HSE06 on r2SCAN geometries predicts that an O atom (bonded to 1 Ga and 3 Zn; 3.43 Å from the defect) at an O vacancy (charge +2; the missing O was bonded to 1 Ga and 2 Zn; nearest metals Zn at 2.2 Å, Ga at 2.5 Å, Zn at 2.8 Å, Ga at 3.1 Å and Ga at 3.5 Å) in amorphous InGaZnO4 (a-InGaZnO4) (remark: such values missed their lab check; a learned potential made the glass) has a ¹⁷O quadrupole coupling C_Q (eQV_zz/h) of -2.38 MHz.